First-principles data

monoclinic SrAl2O4 | a fit to the RPA's screening (on r2SCAN's bands) | inverse range of the dielectric screening: 1.36 Å⁻¹
orthorhombic CaHfO3 | a fit to the RPA's screening (on r2SCAN's bands) | inverse range of the dielectric screening: 1.44 Å⁻¹
NaAg4F5 (I4/mmm) | a fit to the RPA's screening (on r2SCAN's bands) | inverse range of the dielectric screening: 1.40 Å⁻¹
Mg2HgSe3 (Cc) | a fit to the RPA's screening (on r2SCAN's bands) | inverse range of the dielectric screening: 1.15 Å⁻¹
orthorhombic Ag2SiSe3 (Cmc21, #36) | a fit to the RPA's screening (on r2SCAN's bands) | inverse range of the dielectric screening: 1.22 Å⁻¹
tetragonal CdP2 | a fit to the RPA's screening (on r2SCAN's bands) | inverse range of the dielectric screening: 1.21 Å⁻¹
defect chalcopyrite HgGa2Se4 (I-4) | a fit to the RPA's screening (on r2SCAN's bands) | inverse range of the dielectric screening: 1.20 Å⁻¹
Ag2HgGeSe2S2 (C2) | a fit to the RPA's screening (on r2SCAN's bands) | inverse range of the dielectric screening: 1.23 Å⁻¹
hexagonal ScAlCO (P63mc, #186) | a fit to the RPA's screening (on r2SCAN's bands) | inverse range of the dielectric screening: 1.39 Å⁻¹
tetragonal NaCd2InTe4 (I-42m, #121) | a fit to the RPA's screening (on r2SCAN's bands) | inverse range of the dielectric screening: 1.09 Å⁻¹
CsMgI3 (P63/mmc) | a fit to the RPA's screening (on r2SCAN's bands) | inverse range of the dielectric screening: 1.16 Å⁻¹
orthorhombic AgZn3InS5 (C2221, #20) | a fit to the RPA's screening (on r2SCAN's bands) | inverse range of the dielectric screening: 1.26 Å⁻¹
triclinic In3Al8SbP12 (P1, #1) | a fit to the RPA's screening (on r2SCAN's bands) | inverse range of the dielectric screening: 1.19 Å⁻¹
Ba7MgAs16S32 (P1) | a fit to the RPA's screening (on r2SCAN's bands) | inverse range of the dielectric screening: 1.21 Å⁻¹
In7Te10 (R32) | a fit to the RPA's screening (on r2SCAN's bands) | inverse range of the dielectric screening: 1.12 Å⁻¹
TmAgS2 (I41md) | a fit to the RPA's screening (on r2SCAN's bands) | inverse range of the dielectric screening: 1.31 Å⁻¹
tetragonal CdBe4Te5 (I-4m2, #119) | a fit to the RPA's screening (on r2SCAN's bands) | inverse range of the dielectric screening: 1.20 Å⁻¹
langasite-type La3Zn3Ge2SbO14 | a fit to the RPA's screening (on r2SCAN's bands) | inverse range of the dielectric screening: 1.40 Å⁻¹
monoclinic Sr2CaUO6 (P21/c, #14) | a fit to the RPA's screening (on r2SCAN's bands) | inverse range of the dielectric screening: 1.40 Å⁻¹
Mg3Nb2O8 (C2/m) | a fit to the RPA's screening (on r2SCAN's bands) | inverse range of the dielectric screening: 1.41 Å⁻¹
Ag2CdGeTe4 (I-4) | a fit to the RPA's screening (on r2SCAN's bands) | inverse range of the dielectric screening: 1.14 Å⁻¹
CdI2-type HfS2 | a fit to the RPA's screening (on r2SCAN's bands) | inverse range of the dielectric screening: 1.30 Å⁻¹
monoclinic TlYP2Se6 (P21, #4) | a fit to the RPA's screening (on r2SCAN's bands) | inverse range of the dielectric screening: 1.20 Å⁻¹
InAsS4 (I-4) | a fit to the RPA's screening (on r2SCAN's bands) | inverse range of the dielectric screening: 1.21 Å⁻¹